[PBEsol on HSE06 geometries] wurtzite GaN, manganese–magnesium complex (Mn(Ga)–Mg(Ga)), charge -1, spin 2, about Cs symmetry, nucleus: Ga with 4 N at 1.92 to 1.96 Å, 3.21 Å from the atom with the most spin, mean of 2 alike: ⁶⁹Ga nuclear quadrupole coupling eQV_zz/h = -10.6 MHz, ∫(ρ↑ − ρ↓) dV over the atom's Voronoi cell = 0.011 electrons